Simulation summary

DFT-PBEsol gives interstitial F at the Σ9 (221)[1-10] symmetric tilt grain boundary in fluorite CoSi2 (0.79 solute atoms/nm²) (remark: not checked against measurements) a segregation energy relative to the equivalent site in bulk CoSi2 (negative if bound), most stable site of -0.57 eV.